{"compound": "Cu2PbO2", "space_group": "C2/c", "system": "[001], [010] shear strain component = +2.25%", "method": "PBEsol", "strain-induced change in total energy [meV/atom]": 0.492, "shear stress [GPa]": 0.469}
{"compound": "TaN", "space_group": "I41md", "system": "-1.5% biaxial strain in the (110) plane, other dimensions held", "method": "r²SCAN", "average nearest-neighbor distance ⟨dNN⟩ [angstrom]": 2.182, "shortest bond length from Ta to its first coordination sphere [angstrom]": 2.182, "longest Ta–X distance (X = first-shell neighbor) [angstrom]": 2.226}
{"compound": "ordered Sn0.75Si0.25Se2", "space_group": "P-3m1", "system": "(0001) in-plane biaxial strain of -1.5%", "method": "PET-MAD-S 1.6+D3(BJ) (machine-learned potential)", "cell volume per atom [Å³/atom]": 24.5}
{"compound": "WNbSi4", "space_group": "C2/m", "method": "PET-MAD-S 1.6 (machine-learned potential)", "bulk elastic modulus [GPa]": 175}
{"compound": "Fe4Ta2O9", "space_group": "P-3c1", "system": "+1.5% biaxial strain in the (0001) plane", "method": "r²SCAN", "mean density of states in a window of roughly ±0.4 eV centred on EF [states/eV per atom]": 0.405, "spin polarization ratio near the Fermi energy [%]": -100, "highest spin moment of any atom [Bohr magnetons]": 3.686}
{"compound": "CsCl (caesium chloride)", "space_group": "Pm-3m", "system": "(110) in-plane biaxial strain of -3%", "method": "AM05", "lowest optical-branch frequency at the BZ center (negative for an imaginary mode) [cm⁻¹]": 79.28}
{"compound": "Si4C", "space_group": "Cm", "system": "(0001) in-plane biaxial strain of +1%", "method": "PBEsol", "cell volume per atom [Å³/atom]": 15.9}
{"compound": "PNbO4", "space_group": "Cmmm", "method": "SevenNet-l3i5 (machine-learned potential)", "bulk elastic modulus [GPa]": 290}
{"compound": "GeIn2S2Te2", "space_group": "R3m", "method": "MACE-MPA-0 (machine-learned potential)", "remark": "doubtful: it includes the strain energy of another functional's geometry", "ΔEf [eV atom⁻¹]": -0.10}
{"compound": "TaZrSe3Te", "space_group": "P3m1", "method": "PET-OMat-S (machine-learned potential)", "remark": "doubtful: it includes the strain energy of another functional's geometry", "ΔEf [eV atom⁻¹]": -0.88}
{"compound": "HfNb2CN2", "space_group": "P3m1", "system": "(11-20) in-plane biaxial strain of +1%", "method": "r²SCAN", "cell volume per atom [Å³/atom]": 11.3}
{"compound": "α-Si3N4", "space_group": "P31c", "system": "+0.75% biaxial strain in the (0001) plane", "method": "PBE", "(0001) out-of-plane strain [%]": -0.396}